DFT results

Within hybrid DFT (HSE06), Na4UO5 [I4/m, #87] is found to have a computed band gap E_g of 4.2 eV.
Within MACE-MPA-0 (machine-learned potential), KBiHf2O6 [R3, #146] is found to have an E_form of -2.9 eV per atom.